Simulation summary

1. La2CdIn5 (space group I4/mmm): r2SCAN formation energy -0.55 eV atom⁻¹
2. RhAuBi6 (space group R-3): r2SCAN+rVV10 formation energy -0.01 eV atom⁻¹